Computed values

Q: What does r2SCAN+rVV10 give for wurtzite AlN with Sc on 41.7% of the cation sites (stress-free, one quasi-random Al28Sc20N48 cell) (remark: this method missed its lab check; functionals disagree widely)?
A: The electromechanical coupling kt² is 28.4 %.